Task: estimate the r²SCAN+U result for orthorhombic PuTlCs2Br6 [Pmmn].
Answer: size of the spin moment per plutonium atom with spin-orbit interaction included 4.63 μB and net spin moment μS from a spin-orbit calculation 4.86 μB per formula unit

Q: What does DFT-r2SCAN give for rhombohedral Co9Ta2Sc [R-3m]?
A: The size of the spin moment per scandium atom with spin-orbit interaction included is 0.33 μB and the net spin moment μS from a spin-orbit calculation is 13.73 μB per formula unit.

Task: estimate the DFT-r2SCAN result for hexagonal FeHf2As2 [P63/mmc].
Answer: size of the spin moment per iron atom with spin-orbit interaction included 1.53 μB

Q: What does DFT-r2SCAN give for NiAuSe4 [P2/m]?
A: The size of the spin moment per nickel atom with spin-orbit interaction included is 0.87 μB and the net spin moment μS from a spin-orbit calculation is 1.01 μB per formula unit.

Q: What does DFT-r2SCAN give for Ra2AlAmO5 [P21]?
A: The size of the spin moment per americium atom with spin-orbit interaction included is 5.09 μB and the net spin moment μS from a spin-orbit calculation is 5.84 μB per formula unit.

Q: What does r²SCAN+rVV10 give for hexagonal GdCsTeSe [P63mc]?
A: The size of the spin moment per gadolinium atom with spin-orbit interaction included is 6.98 μB.

Task: estimate the DFT-r2SCAN result for monoclinic Pt8Co2Fe [C2/m].
Answer: size of the spin moment per iron atom with spin-orbit interaction included 3.46 μB, size of the spin moment per cobalt atom with spin-orbit interaction included 2.24 μB, size of the spin moment per platinum atom with spin-orbit interaction included 0.31 μB and net spin moment μS from a spin-orbit calculation 10.00 μB per formula unit

Q: What does DFT-r2SCAN give for Yb2Ru3RhSi4 [P-4m2]?
A: The size of the spin moment per ytterbium atom with spin-orbit interaction included is 0.22 μB and the net spin moment μS from a spin-orbit calculation is 0.39 μB per formula unit.

Q: What does DFT-r2SCAN give for monoclinic Pt6CoFe3 [P21/m]?
A: The size of the spin moment per cobalt atom with spin-orbit interaction included is 2.22 μB, the size of the spin moment per platinum atom with spin-orbit interaction included is 0.42 μB and the net spin moment μS from a spin-orbit calculation is 14.35 μB per formula unit.

Task: estimate the DFT-r2SCAN result for tetragonal Au5Cu4Fe [P4/mmm].
Answer: size of the spin moment per iron atom with spin-orbit interaction included 3.26 μB

Q: What does r²SCAN+U give for orthorhombic CeBaO2I [Cmcm]?
A: The size of the spin moment per cerium atom with spin-orbit interaction included is 0.91 μB.

Q: What does r²SCAN+rVV10 give for monoclinic NpPb3Li2Se6 [C2/m]?
A: The size of the spin moment per neptunium atom with spin-orbit interaction included is 2.92 μB.